DFT results

When a pair made of O replacing As and a vacancy on the Ga sublattice in zincblende GaAs (charge -1, spin 1/2, about Cs symmetry, nucleus: As with 4 Ga at 2.45 to 2.50 Å, 4.17 Å from the atom with the most spin, mean of 2 alike) is calculated with HSE06, the ⁷⁵As NQCC is 15.6 MHz, the nuclear quadrupole coupling asymmetry η is 0.58, the ∫(ρ↑ − ρ↓) dV over the atom's Voronoi cell is 0.039 electrons, the N_s↑ − N_s↓ in the atom's PAW sphere is 0.001 electrons and the site-projected net spin of p character (PAW sphere) is 0.023 electrons.
When N on O's site in monoclinic ZrO2 in P21/c (charge +2, spin 1/2, on the O site with 3 Zr at a mean 2.09 Å, about C1 symmetry, nucleus: Zr with 7 O at 2.03 to 2.29 Å, 3.12 Å from the atom with the most spin) is calculated with r2SCAN on HSE06 geometries (remark: the isotropic part is numerically unsure by about 3 MHz; the isotropic part lacks core polarization; in a test radical the isotropic part was over 25% off the all-electron value), the ⁹¹Zr Fermi contact term A_iso is -17.5 MHz.
We ran ωB97M-V without VV10//ωB97X-D3(BJ) on gaseous Ir(cod) (name: (1,5-cyclooctadiene)iridium) (remark: not checked against measurements) and found that its electronic contribution to the mean static polarizability is 18.9 Å³.
When one CO molecule in densified amorphous SiO₂ network (transition state with closest guest–host pair C···O at 2.42 Å, in one cell's bottleneck, bounded by a ring of 8 Si plus 8 O and centred 1.67 Å from the nearest atom of the glass without the guest) is calculated with r2SCAN+rVV10 (remark: the glass is a bond-switching model), the net charge of the molecule from Bader analysis is -0.05 e, the separation of the bonded atoms in the molecule is 1.143 Å, the max. glass-atom displacement is 1.00 Å, the distortion energy of the glass matrix is 0.75 eV and the residual strain energy after gas removal is 0.08 eV.
When the reaction MoH(Cp)* → MoH* + (Cp)* on Mo(321) is calculated with harmonic transition-state theory on RPBE//rev-vdW-DF2 (remark: only an estimate, as no saddle converged), the log10(k_f/s⁻¹) at 200 °C is -0.7, the log10(k_f/s⁻¹) at 300 °C is 1.7, the log10(k_f/s⁻¹) at 400 °C is 3.4 and the log10 of the reverse rate constant in s⁻¹ at 300 °C, per site at unit coverages is -4.2.
When an S atom (in C2H5S; bonded to C, and to 2 Zn of the surface) of the adsorbed product of the step OH* + EtSH → SEt* + H2O on hydroxyl-terminated wurtzite ZnO(0001) with bridging OH at a surface density of 5.6 nm⁻² (adsorbed at a surface density of 0.92 × 10¹⁴ per cm²) is calculated with HSE06 ΔSCF on r2SCAN+rVV10 geometries (remark: not checked against measurements; the slab has an unscreened polarization field; the product may have lower forms), the ΔBE(S 2p3/2) vs. S bonded to H and C in EtSH(g) is -3.78 eV.
We ran r2SCAN ΔSCF on r2SCAN+rVV10 geometries on an F atom (bonded to Si of the surface; the higher in binding energy of 2 such) of reacted F2 (split into 2 × F (on Si)) on a-Si₃N₄ surface at coverages of 4.3 nm⁻² for NH₂ and 4.3 nm⁻² for NH (adsorbed at a surface density of 0.86 × 10¹⁴ per cm²) (remark: not checked against measurements; one small patch, and a learned potential made the glass; the surface is metastable, as it has a lower form; other products may be lower) and found that its F 1s core-electron binding energy shift (ΔCEBE) relative to F bound to F in an isolated F₂ molecule is -6.71 eV, its ΔBE_initial(F 1s) vs F bonded to F in gas-phase F₂ is -4.41 eV and its final-state effect on the fluorine 1s core-level shift from fluorine bonded to another F atom in an isolated F₂ molecule is -2.30 eV.
When an O atom (neighbours Ga at 1.84 Å (which has 4 O), Zn at 1.92 Å (3 O), Zn at 1.94 Å (5 O); 2.42 Å from the defect) at interstitial H (charge 0; as H on metal; nearest metals Zn at 1.7 Å, Zn at 2.0 Å, Ga at 2.7 Å, Zn at 2.9 Å and In at 3.2 Å) in amorphous InGaZnO4 is calculated with HSE06 on r2SCAN geometries (remark: a learned potential made the glass; this form is never the stable one in HSE06), the isotropic hyperfine interaction constant of the ¹⁷O nucleus is -27.3 MHz, the smallest-magnitude ¹⁷O A-tensor principal component is -1.6 MHz, the ¹⁷O hyperfine principal value (intermediate in magnitude) is -2.0 MHz and the principal ¹⁷O HFCC (largest in magnitude) is -78.2 MHz.
We ran transition-state theory with Eckart tunneling on ωB97M-V//ωB97X-D3(BJ) on the silyl-transfer reaction GeCl₄ + SiH₄ → GeCl₃SiH₃ + HCl in the gas phase (remark: not checked against measurements) and found that its high-pressure-limit log₁₀(reaction efficiency per collision) at 100 °C is -37.3, its high-pressure-limit log₁₀(reaction efficiency per collision) at 200 °C is -30.1, its high-pressure-limit log₁₀(reaction efficiency per collision) at 300 °C is -25.4 and its high-pressure-limit log₁₀(reaction efficiency per collision) at 400 °C is -22.0.
When CH₂N_ads → CH₂_ads + N_ads on aluminum-terminated theta-phase CuAl₂(001) is calculated with harmonic transition-state theory on optB88-vdW//rev-vdW-DF2 (remark: the same calculation in rev-vdW-DF2 missed its lab check on barriers), the log10(k_f/s⁻¹) at 200 °C is 3.3, the log10(k_f/s⁻¹) at 300 °C is 5.1, the log10(k_f/s⁻¹) at 400 °C is 6.3 and the log10 of the reverse rate constant in s⁻¹ at 300 °C, per site at unit coverages is -4.4.
When monoclinic (P21/c) HfO2 with Ba on 3.12% of the cation sites and compensating vacancies on 1.56% of the O sites (clamped to the polar phase's (111) plane at +1% biaxial strain, in its own lowest orientation, one quasi-random Hf31BaO63 cell) is calculated with HSE06 on r2SCAN+rVV10 geometries (remark: not checked against measurements), the calculated bandgap (counting any defect levels) is 5.57 eV.
When the gas-phase reaction Sb(iBu)3 → SbH(iBu)2 + Me2C=CH2 is calculated with PBE0-D3(BJ) (remark: not checked against measurements), the heat of reaction at 298 K (ΔH, negative if exothermic) is 99.5 kJ mol⁻¹ and the entropy of reaction, ΔS_rxn (T = 298 K, P = 1 bar) is 187 J/(mol K).
When the SiH(CH₃)₃* fragmentation step giving SiH(CH₃)₂* + CH₃* on an Ir(111) slab is calculated with optB88-vdW//rev-vdW-DF2 (remark: not checked against measurements), the reaction energy at infinite separation of the adsorbed species is -0.80 eV.
We ran r2SCAN+rVV10 on an S atom (bonded to 2 C, and to Ni of the surface) of intact adsorbed thiophene on bare NiAl(110) (coverage 1.08 per nm²) and found that its r(S-C) is 1.83 Å, its S–Ni(surf) bond length is 2.20 Å and its z − z(top heavy atom of the adsorbate-free surface) is 2.0 Å.
When HCOOH(ads) → COOH(ads) + H(ads) on the Ru(101̄5) surface is calculated with r2SCAN+rVV10//rev-vdW-DF2 (remark: the same calculation in rev-vdW-DF2 missed its lab check; the saddle is mainly another motion than the bond's breaking), the forward activation barrier from the adsorbed reactant is 0.24 eV and the apparent activation energy relative to the gas-phase reactant is -1.36 eV.
We ran transition-state theory on rev-vdW-DF2//r2SCAN+rVV10 (no better than guessing on published processes) on the initial uptake of trimethylaluminium with no inhibitor on native copper oxide, modeled as Cu₂O(100) with 5.6 bridging OH groups per nm², versus amorphous SiO₂ with 4.1 OH groups per nm² (precursor gas at 10 Pa) (remark: this method missed its lab check on sticking probabilities; first steps on ideal surfaces, not a film's selectivity; one patch of a glass that a learned potential made; the slab has a lower form; this approach missed its lab check on selectivity) and found that its decimal log of the ratio of uptake rates on oxidized Cu and on SiO₂ at 150 °C is 0.0, its decimal log of the ratio of uptake rates on oxidized Cu and on SiO₂ at 250 °C is 0.0 and its decimal log of the ratio of uptake rates on oxidized Cu and on SiO₂ at 350 °C is -0.1.
When As_Ga at the (0001) I1 stacking fault in GaN in P6₃mc (q = 0) is calculated with HSE06 on r2SCAN geometries (remark: not checked against measurements), the segregation energy at the site closest to the fault plane (negative = bound) is -0.090 eV.
We ran r2SCAN+rVV10 on a vacuum-separated Hf₀.₅Zr₀.₅O₂ (110) slab containing 8 cation layers and constructed from the monoclinic structure (space group P21/c) (alternating Hf/Zr layers, coverage of 1 H₂O per 38 Å² surface cell on each side) (remark: not checked against measurements) and found that its surface stress along the 5.27 Å cell edge (tensile positive) is -1.98 N/m, its transverse surface stress (90° to the 5.27 Å cell axis, tensile > 0) is 0.40 N/m and its magnitude of the surface shear stress along the 5.27 Å cell edge is 0.22 N/m.
When the gas-phase dissociative ionization e⁻ + PtH → Pt + H⁺ + 2 e⁻ is calculated with ωB97M-V//ωB97X-D3(BJ) (remark: not checked against measurements; a ground state's spin is unsure), the E_th (thermochemical, 0 K) is 16.88 eV.
When a kink in the [011]-directed step bounding the (100) terrace of Ag in Fm3̄m (unreconstructed kinked (29 5̄ 3) surface with 10.4 Å terraces and a kink every 11.5 Å, mean over Ag sites with CN = 10 (r_cut = 3.44 Å)) is calculated with PBEsol, the displacement u_⊥ from the bulk lattice site (normal to the vicinal plane, positive outwards) is 0.06 Å, the average change from bulk in the lengths of bonds to neighboring atoms is 0.0 % and the occupied d-band center relative to the Fermi level is -4.19 eV.
We ran PBE0-D3(BJ)//ωB97X-D3(BJ) on the gas-phase dissociative ionization e⁻ + AsCl2(OEt) → AsCl2 + OEt⁺ (rearranged) + 2 e⁻ (remark: not checked against measurements) and found that its E_th (thermochemical, 0 K) is 9.40 eV.
We ran transition-state theory on ωB97M(2)//PBE0-D3(BJ) on the gas-phase reaction BiMe3 + HF → BiMe2F + CH4 (remark: not checked against measurements; the barrier from the reactants' complex may be much higher) and found that its log10 of the rate per molecule in s⁻¹ at a co-reactant partial pressure of 100 Pa and 200 °C is -8.3, its log10 of the rate per molecule in s⁻¹ at a co-reactant partial pressure of 100 Pa and 300 °C is -6.2 and its log10 of the rate per molecule in s⁻¹ at a co-reactant partial pressure of 100 Pa and 400 °C is -4.8.
We ran LDA on polar orthorhombic (Pca21) ZrO2 with Ce on 18.8% of the cation sites (stress-free, one quasi-random Zr26Ce6O64 cell) (remark: not checked against measurements) and found that its average ion-clamped dielectric constant ε_∞ is 5.94.
We ran r2SCAN-D4//rev-vdW-DF2 on gaseous InBr3 in the saturated vapor over solid InBr3 (layered structure, space group C2/m, 2 formula units per primitive cell) (remark: the same calculation in rev-vdW-DF2 missed its lab check on differences between like compounds; melting and decomposition are ignored; the volume may be wrong, to judge by measurements) and found that its mole fraction at the temperature giving a vapor pressure of 1 Torr is 0.27.
We ran r2SCAN-D4//ωB97X-D3(BJ) on the gas-phase dissociation AsH2(SiMe3) → AsH2 + SiMe3 (remark: not checked against measurements) and found that its bond dissociation energy (BDE) at 0 K is 2.80 eV.
We ran optB88-vdW//r2SCAN+rVV10 on the reaction [C4H7O]* + Ru(tmm)(CO)3 → [C4H7O]Ru(tmm)(CO)2* + CO (Ru(tmm)(CO)3 = tricarbonyl(trimethylenemethane)ruthenium) at a full inhibitor layer of butanal (bound by butanal → C4H7O* + H*; 3.8 per nm²) on bare C54-TiSi2(001) (1.57 nm² cell) (remark: not checked against measurements; the slab has a lower form) and found that its adsorbed-product state energy with respect to the isolated reactants is -0.13 eV and its reaction energy to the fully separated products, referenced to the separated reactants is 0.80 eV.
When B on In's site in free-standing monolayer InSe is calculated with rev-vdW-DF2, the favored charge state with the Fermi energy at the gap centre is 0.00 e.
When an isolated pair of neutral Br and Lu atoms (lowest electronic state found, relative to the separate atoms) is calculated with scalar-relativistic MP2 (remark: not checked against measurements; less sure, as one determinant describes the pair poorly), the interaction potential at an internuclear distance of 1.1 Å is 128.1 eV and the interaction potential at an internuclear distance of 1.2 Å is 83.87 eV.
We ran r2SCAN on one N atom captured by the Si monovacancy in TiSi in Pnma (N at a site neighboring 5 Ti) (remark: not checked against measurements) and found that its binding energy E_b between the vacancy and the N interstitial (zero-point vibrations omitted, positive if binding is favourable) is 2.67 eV and its vacancy trapping energy of interstitial nitrogen with zero-point correction (positive when trapping is favorable) is 2.67 eV.
When F-doped In₂O₃ (Ia-3, 4.17% of O sites substituted, 1.9×10²¹ cm⁻³) (periodically doped with neutral impurities, r2SCAN cell parameters from before doping, excluding SOC) is calculated with HSE06 on r2SCAN geometries (remark: this method missed its lab check), the BM shift (undoped host, RBA, same electron density n) is 1.735 eV, the optical effective mass m*_opt from rigidly filling the undoped host's conduction band with as many electrons is 0.440 mₑ and the unscreened intraband plasma energy ħω_p of the dopant-free host with the Fermi level rigidly shifted to the same electron density is 2.45 eV.
When the reaction Co(CO)3(NO)* → Co(CO)2(NO)* + CO* on Co(0001) is calculated with rev-vdW-DF2 (remark: this method puts whole depositions too far uphill; a ligand is bound by another atom than usual), the reaction energy at infinite separation of the adsorbed species is -0.10 eV.
We ran rev-vdW-DF2 on the band of the torsion of OH bonded to Hf (mixed with the motion of the slab's own bonds; one mode per cell) at the reacting site before the step O-H* + MoO2Cl2 → O-MoO2Cl* + HCl on hydroxyl-terminated monoclinic HfO₂(1̄11) with 2.3 terminal and 2.3 bridged OH per nm² (in-plane cell area of 1.3 nm²) (remark: such values missed their lab check in r2SCAN+rVV10; less sure, as it couples to atoms that were held) and found that its ω_harm is 544 cm⁻¹.